Calculated properties

a-In–Ga–Zn–O with cation ratio In:Ga:Zn = 1:3:6, Zn atom (with a share of the trapped electrons; neighbours O at 1.91 and 1.91 Å; nearest metal Ga at 2.45 Å; 1.52 Å from the defect) at an O vacancy (charge 0; the missing O was bonded to 1 Ga and 3 Zn; nearest metals Zn at 1.5 Å, Ga at 1.6 Å, Zn at 2.0 Å, Zn at 2.7 Å and Zn at 3.5 Å) by LAK ΔSCF on r2SCAN geometries (remark: not checked against measurements; a learned potential made the glass) → Zn 2p core-level shift (CLS) from the mean Zn binding energy in the pristine film 0.15 eV
a-In–Ga–Zn–O with cation ratio In:Ga:Zn = 3:2:1, Zn atom (neighbours O at 1.88, 1.92, 2.12 and 2.16 Å; nearest metal Ga at 3.04 Å; 2.79 Å from the defect) at interstitial H (charge +1; as a hydroxyl; nearest metals In at 2.5 Å, Zn at 2.5 Å, Zn at 2.8 Å, In at 2.9 Å and In at 3.0 Å) by HSE06 ΔSCF on r2SCAN geometries (remark: not checked against measurements; a learned potential made the glass; without the cell's charged background, about 0.2 eV higher per unit of positive charge) → Zn 2p core-level shift (CLS) from the mean Zn binding energy in the pristine film 0.36 eV
amorphous Ga-Zn-O with Ga:Zn = 1:5, Zn atom (with a share of the trapped electrons; neighbours O at 1.96, 2.05 and 2.19 Å; nearest metal Zn at 2.64 Å; 1.65 Å from the defect) at an O vacancy (charge 0; the missing O was bonded to 4 Zn; nearest metals Zn at 1.6 Å, Zn at 1.7 Å, Zn at 1.7 Å, Zn at 2.0 Å and Zn at 3.1 Å) by LAK ΔSCF on r2SCAN geometries (remark: not checked against measurements; a learned potential made the glass) → Zn 2p core-level shift (CLS) from the mean Zn binding energy in the pristine film 0.77 eV
InGaZnO$_{4}$ with an amorphous structure, Zn atom (neighbours O at 1.98, 2.04, 2.11 and 2.14 Å; H at 1.69 Å; nearest metal In at 2.89 Å; 1.69 Å from the defect) at an O vacancy holding one H (charge -1; as H on metal; the missing O was bonded to 3 In and 1 Zn; nearest metals In at 2.1 Å, In at 2.1 Å, In at 2.4 Å, Zn at 2.4 Å and Zn at 3.0 Å) by HSE06 ΔSCF on r2SCAN geometries (remark: not checked against measurements; a learned potential made the glass; it may ionize in a larger cell; metals trap two of the electrons, and in HSE06 such forms are almost never as stable as charge +1; without the cell's charged background, about 0.2 eV higher per unit of positive charge) → Zn 2p core-level shift (CLS) from the mean Zn binding energy in the pristine film -0.13 eV
amorphous In-Zn-O with In:Zn = 5:1, metal atom (of those within 4 Å) whose 1s level changes most at interstitial H (charge +1) by LAK ΔSCF on r2SCAN geometries (remark: not checked against measurements; a learned potential made the glass; without the cell's charged background, about 0.2 eV higher per unit of positive charge; some sites include a lasting rearrangement of the glass) → Zn 2p core-level shift (CLS) averaged over 7 Zn sites and referenced to the mean Zn binding energy in the defect-free film 0.19 eV, Zn 2p BE shift vs. the defect-free film's Zn mean (lowest of 7 Zn sites) -0.37 eV, Zn 2p chemical shift with respect to the average Zn 2p binding energy in the defect-free film, highest of 7 sites where that atom is zinc 0.58 eV
amorphous In-Zn-O with In:Zn = 2:1, Zn atom (neighbours O at 1.97, 1.98, 2.03 and 2.04 Å; nearest metal Zn at 3.03 Å), defect-free, quenched sample 7 by LAK ΔSCF on r2SCAN geometries (remark: not checked against measurements; a learned potential made the glass) → Zn 2p core-level shift (CLS) from the mean Zn binding energy in the pristine film -0.01 eV
a-In–Ga–Zn–O with cation ratio In:Ga:Zn = 1:2:1, metal with a share of the trapped electrons at an O vacancy holding one H (charge -1; with two electrons trapped on metals) by LAK ΔSCF on r2SCAN geometries (remark: not checked against measurements; a learned potential made the glass; without the cell's charged background, about 0.2 eV higher per unit of positive charge; some sites may ionize in a larger cell; most sites are probably less stable than at charge +1) → Zn 2p core-level shift (CLS) averaged over 7 Zn sites and referenced to the mean Zn binding energy in the defect-free film -0.26 eV, Zn 2p BE shift vs. the defect-free film's Zn mean (lowest of 7 Zn sites) -0.61 eV, Zn 2p chemical shift with respect to the average Zn 2p binding energy in the defect-free film, highest of 7 sites where that atom is zinc 0.08 eV
amorphous Ga-Zn-O with Ga:Zn = 5:1, Zn atom (neighbours O at 1.95, 1.95 and 1.97 Å; H at 1.61 Å; nearest metal Ga at 2.89 Å; 1.61 Å from the defect) at interstitial H (charge -1; as H on metal; nearest metals Zn at 1.6 Å, Ga at 1.7 Å, Ga at 3.0 Å, Ga at 3.1 Å and Ga at 3.6 Å) by HSE06 ΔSCF on r2SCAN geometries (remark: not checked against measurements; a learned potential made the glass; usually not the lowest form at this charge; without the cell's charged background, about 0.2 eV higher per unit of positive charge) → Zn 2p core-level shift (CLS) from the mean Zn binding energy in the pristine film -0.30 eV
a-In–Ga–Zn–O with cation ratio In:Ga:Zn = 1:1:2, Zn atom (with a share of the trapped electrons; neighbours O at 1.93, 1.95 and 1.98 Å; nearest metal Ga at 2.47 Å; 1.49 Å from the defect) at an O vacancy (charge 0; the missing O was bonded to 2 Ga and 1 Zn; nearest metals Zn at 1.5 Å, Ga at 1.8 Å, Ga at 2.1 Å, Zn at 3.1 Å and Zn at 3.3 Å) by LAK ΔSCF on r2SCAN geometries (remark: not checked against measurements; a learned potential made the glass; includes a lasting rearrangement of the glass) → Zn 2p core-level shift (CLS) from the mean Zn binding energy in the pristine film -0.67 eV
amorphous In-Zn-O with In:Zn = 1:2, Zn atom (with a share of the trapped electrons; neighbours O at 1.88 and 1.95 Å; nearest metal Zn at 2.44 Å; 2.88 Å from the defect) at an O vacancy holding one H (charge -1; as H on metal; the missing O was bonded to 4 Zn; nearest metals Zn at 1.8 Å, Zn at 1.8 Å, Zn at 2.0 Å, Zn at 2.1 Å and Zn at 2.9 Å) by LAK ΔSCF on r2SCAN geometries (remark: not checked against measurements; a learned potential made the glass; it may ionize in a larger cell; metals trap two of the electrons, and in HSE06 such forms are almost never as stable as charge +1; without the cell's charged background, about 0.2 eV higher per unit of positive charge) → Zn 2p core-level shift (CLS) from the mean Zn binding energy in the pristine film 0.06 eV
a-In–Ga–Zn–O with cation ratio In:Ga:Zn = 1:4:1, Zn atom (with a share of the trapped electrons; neighbours O at 1.90, 1.96 and 2.10 Å; nearest metal In at 2.61 Å; 3.37 Å from the defect) at interstitial H (charge -1; as a hydroxyl; nearest metals Ga at 2.2 Å, Ga at 2.7 Å, Ga at 2.7 Å, Ga at 2.8 Å and In at 3.0 Å) by HSE06 ΔSCF on r2SCAN geometries (remark: not checked against measurements; a learned potential made the glass; metals trap two of the electrons, and in HSE06 such forms are almost never as stable as charge +1; includes a lasting rearrangement of the glass; without the cell's charged background, about 0.2 eV higher per unit of positive charge) → Zn 2p core-level shift (CLS) from the mean Zn binding energy in the pristine film -0.44 eV
sphalerite (zinc sulfide), vacancy–vacancy defect pair (V$_\text{S}$–V$_\text{S}$), charge 0, atom: Zn with 3 S at 2.26 to 2.27 Å, 2.7 Å from the defect by HSE06 ΔSCF on r2SCAN geometries (remark: such values missed their lab check, which had only other elements) → E$_{B}$(Zn 2p) − E$_{B}$(Zn 2p, perfect crystal) 0.59 eV
a-In–Ga–Zn–O with cation ratio In:Ga:Zn = 2:1:3, metal with a share of the trapped electrons at interstitial H (charge -1; with two electrons trapped on metals) by HSE06 ΔSCF on r2SCAN geometries (remark: not checked against measurements; a learned potential made the glass; without the cell's charged background, about 0.2 eV higher per unit of positive charge; most sites may ionize in a larger cell; some sites include a lasting rearrangement of the glass; most sites are probably less stable than at charge +1) → Zn 2p core-level shift (CLS) averaged over 12 Zn sites and referenced to the mean Zn binding energy in the defect-free film -0.20 eV, Zn 2p BE shift vs. the defect-free film's Zn mean (lowest of 12 Zn sites) -0.50 eV, Zn 2p chemical shift with respect to the average Zn 2p binding energy in the defect-free film, highest of 12 sites where that atom is zinc 0.31 eV
amorphous In-Zn oxide (In:Zn = 1:5), Zn atom (neighbours O at 1.89 and 1.98 Å; H at 1.66 and 1.80 Å; nearest metal Zn at 2.72 Å; 1.66 Å from the defect) at an O vacancy holding two H (charge 0; as two H on metals; the missing O was bonded to 4 Zn; nearest metals Zn at 1.7 Å, Zn at 2.0 Å, Zn at 2.1 Å, Zn at 2.6 Å and In at 3.1 Å) by LAK ΔSCF on r2SCAN geometries (remark: not checked against measurements; a learned potential made the glass) → Zn 2p core-level shift (CLS) from the mean Zn binding energy in the pristine film 0.55 eV
amorphous Ga-Zn-O with Ga:Zn = 1:1, Zn atom (with a share of the trapped electrons; neighbours O at 1.92, 2.04 and 2.37 Å; nearest metal Ga at 2.51 Å; 3.38 Å from the defect) at interstitial H (charge -1; as a hydroxyl; nearest metals Zn at 2.5 Å, Ga at 2.5 Å, Zn at 2.5 Å, Ga at 2.6 Å and Ga at 3.0 Å) by LAK ΔSCF on r2SCAN geometries (remark: not checked against measurements; a learned potential made the glass; metals trap two of the electrons; includes a lasting rearrangement of the glass; without the cell's charged background, about 0.2 eV higher per unit of positive charge) → Zn 2p core-level shift (CLS) from the mean Zn binding energy in the pristine film -0.03 eV
a-In–Ga–Zn–O with cation ratio In:Ga:Zn = 3:1:1, Zn atom (neighbours O at 1.94, 1.95 and 1.99 Å; H at 1.70 Å; nearest metal In at 3.04 Å; 1.7 Å from the defect) at an O vacancy holding one H (charge -1; as H on metal; the missing O was bonded to 2 In and 2 Zn; nearest metals Zn at 1.8 Å, Zn at 1.9 Å, In at 2.1 Å, In at 2.6 Å and Zn at 3.7 Å) by r2SCAN ΔSCF (remark: not checked against measurements; a learned potential made the glass; it may ionize in a larger cell; metals trap two of the electrons, and in HSE06 such forms are almost never as stable as charge +1; without the cell's charged background, about 0.2 eV higher per unit of positive charge) → Zn 2p core-level shift (CLS) from the mean Zn binding energy in the pristine film 0.20 eV